First-principles data

compound & symmetry & system & functional & computed bandgap energy [eV] \\
\hline
K2HgGeSe4(100) & I-42m & 11.9 Å thin film & HISS & 2.92 \\
Ca4IrPt & C2/c & - & MS-PBEl & 0.00 \\
Ga6NSb2PAs2 & Pm & - & HSE06 & 0.00 \\
Mg4In4Sn & I4/mmm & - & PBEsol & 0.00 \\